Computed values

Task: estimate the rev-vdW-DF2 result for the band of the Si-O stretch of OH bonded to Hf and Si (one mode per cell) at the reacting site after the step Hf-O-H* + SiH(NMe2)3 → Hf-O-SiH(NMe2)2* + HNMe2 (earlier: HfCl4 binds at O-H and loses Cl as HCl, then H2O replaces the grafted group's Cl with OH, releasing HCl (three times)) on α-cristobalite SiO$_{2}$(101) surface with 4.9 single silanol groups per nm² (1.6 nm² surface cell) (remark: the product may have lower forms).
Answer: average interatomic distance in the bonds that stretch 1.682 Å